Task: estimate the DFT (PBE) result for CsTiCl3 (P-6m2).
Answer: largest atom-resolved magnetic moment 0.70 μB, magnetisation μ0M 0.00 T and min(E_non-FM) − EFM -3 meV per magnetic atom